Simulation summary

Ga₂Al₂AsSb₃ [P3m1, No. 156], point defect Ga_Al (q = 0) (site 2 of 2), 32-atom cell, from the pure elements / HSE06 hybrid DFT (remark: doubtful: it includes the strain energy of another functional's geometry) / formation energy E_f 0.1 eV
Ba₂Ir₂BGe₂ [C2/m, No. 12], point defect B_Ir (q = 0), 28-atom cell, from the pure elements / HSE06 hybrid DFT (remark: doubtful: it includes the strain energy of another functional's geometry) / formation energy E_f 2.4 eV
SrRu₂GeP [I4mm, No. 107], point defect Oᵢ (q = 0), 25-atom cell, from the pure elements / TM (remark: doubtful: it includes the strain energy of another functional's geometry) / formation energy E_f -2.8 eV
BaPtAl₆ [P4/mmm, No. 123], point defect V_Al (q = 0) (9-fold site), 32-atom cell, from the pure elements / SCAN (remark: doubtful: it includes the strain energy of another functional's geometry) / formation energy E_f 2.2 eV
BaLa8Ir4 [P-1], neutral N interstitial, 26-atom cell, from the pure elements / MACE-MPA-0 (machine-learned potential) / formation energy E_f -1.5 eV
YRuAl₁₁ [P1̄, No. 2], point defect Y_Al (q = 0) (next to 10 Al), 26-atom cell, from the pure elements / DFT (PBEsol) / formation energy E_f 0.6 eV
Na₃InCl₆ [P3̄1c, No. 163], point defect V_Na (q = 0) (site 2 of 2), 40-atom cell, from the pure elements / DFT (PBEsol) / formation energy E_f 5.0 eV
Cu₂HgBr₃I [Cm, No. 8], point defect Br_I (q = 0), 35-atom cell, from the pure elements / DFT (PBEsol) / formation energy E_f -0.1 eV
InGa₃Al₂N₆ [C222, No. 21], point defect In_Ga (q = 0) (site 2 of 2), 24-atom cell, from the pure elements / DFT (PBEsol) / formation energy E_f 1.6 eV
Mg₃Cd₂HgS₆ [Cm, No. 8], point defect V_Mg (q = 0) (site 2 of 3), 36-atom cell, from the pure elements / r2SCAN+rVV10 / formation energy E_f 6.3 eV
TaNb2WC3 [R3m], neutral Ta vacancy, 28-atom cell, from the pure elements / r2SCAN meta-GGA / formation energy E_f 4.0 eV
Sr3CaZn2 [P4/mmm], neutral Ca vacancy, 24-atom cell, from the pure elements / HSE06 hybrid DFT (remark: doubtful: it includes the strain energy of another functional's geometry) / formation energy E_f 0.9 eV
Hf₃ZrSe₆Te₂ [P2/m, No. 10], point defect Seᵢ (q = 0), 24-atom cell, from the pure elements / r2SCAN+D3(BJ) / formation energy E_f 1.7 eV
Ca₂Cu₄ZnGa₃ [P4̄m2, No. 115], point defect V_Ga (q = 0) (5-fold site), 30-atom cell, from the pure elements / DFT (PBEsol) / formation energy E_f 1.6 eV
Rh4Co [I4/m], neutral Co vacancy, 30-atom cell, Co-rich / DFT (PBEsol) / formation energy E_f 1.7 eV
Ca₂MgPt₄Si₃ [P4̄m2, No. 115], point defect V_Si (q = 0) (5-fold site), 30-atom cell, from the pure elements / DFT (PBEsol) / formation energy E_f 2.3 eV
Hf3Nb3TiC7 [Cm], neutral Nb vacancy (site 2 of 3), 42-atom cell, from the pure elements / HSE06 hybrid DFT (remark: doubtful: it includes the strain energy of another functional's geometry) / formation energy E_f 6.9 eV
In₄Al₃PAs₆ [R3m, No. 160], point defect Inᵢ (q = 0), 42-atom cell, from the pure elements / r2SCAN+D3(BJ)-ATM (remark: doubtful: it includes the strain energy of another functional's geometry) / formation energy E_f 3.5 eV
NbMo₂Se₂Te₄ [P3m1, No. 156], point defect V_Mo (q = 0) (site 2 of 2), 36-atom cell, from the pure elements / rVV10 / formation energy E_f 2.5 eV
CsNaPb₂Br₆ [R3, No. 146], point defect Liᵢ (q = 0), 30-atom cell, from the pure elements / r2SCAN+D3(BJ) (remark: doubtful: it includes the strain energy of another functional's geometry) / formation energy E_f -0.7 eV
Y₂ScInN₄ [C2/m, No. 12], point defect V_Y (q = 0) (site 1 of 2), 32-atom cell, from the pure elements / r2SCAN meta-GGA / formation energy E_f 9.7 eV
Cs₄FeO₃ [P1̄, No. 2], point defect V_Cs (q = 0) (site 4 of 4), 32-atom cell, from the pure elements / DFT (PBEsol) / formation energy E_f 0.6 eV
CsCd₄P₃ [P4/mmm, No. 123], point defect Cdᵢ (q = 0), 32-atom cell, from the pure elements / DFT-LDA (remark: doubtful: it includes the strain energy of another functional's geometry) / formation energy E_f 1.6 eV
CaAuAl [Pnma, No. 62], point defect Al_Ca (q = 0), 24-atom cell, from the pure elements / HSE06 hybrid DFT (remark: doubtful: it includes the strain energy of another functional's geometry) / formation energy E_f 1.5 eV
Hf₄SnC₂Bi [P6̄m2, No. 187], point defect Bi_Hf (q = 0) (site 1 of 2), 32-atom cell, from the pure elements / r2SCAN meta-GGA / formation energy E_f 5.1 eV
TaMo₇ [P4/mmm, No. 123], point defect Cᵢ (q = 0), 32-atom cell, Ta-rich / PET-MAD-S 1.6 (machine-learned potential) / formation energy E_f 0.8 eV
SnGe₇Si₄ [Pm, No. 6], point defect Snᵢ (q = 0), 24-atom cell, from the pure elements / r2SCAN-L (remark: doubtful: it includes the strain energy of another functional's geometry) / formation energy E_f 4.0 eV
La₂Pd₃AuSb₄ [P4̄m2, No. 115], point defect V_Sb (q = 0) (site 2 of 3), 30-atom cell, from the pure elements / DFT (PBEsol) (remark: doubtful: the cell's symmetry or starting geometry may have kept it from a lower structure) / formation energy E_f 1.3 eV
La5Pd2Au [I4/mcm], neutral La vacancy (12-fold site), 32-atom cell, from the pure elements / HSE06 hybrid DFT (remark: doubtful: it includes the strain energy of another functional's geometry) / formation energy E_f 1.2 eV
Ni₄CuIn [F4̄3m, No. 216], point defect In_Ni (q = 0), 24-atom cell, from the pure elements / HSE06 hybrid DFT (remark: not the ground state; doubtful: it includes the strain energy of another functional's geometry) / formation energy E_f 0.7 eV
double perovskite Ca₂OsInO₆, point defect Fᵢ (q = 0), 40-atom cell, from the pure elements / SevenNet-l3i5 (machine-learned potential) (remark: not the ground state) / formation energy E_f -1.1 eV
LaScGa₆ [P4/mmm, No. 123], point defect V_Sc (q = 0), 32-atom cell, from the pure elements / SOGGA (remark: doubtful: it includes the strain energy of another functional's geometry) / formation energy E_f 2.9 eV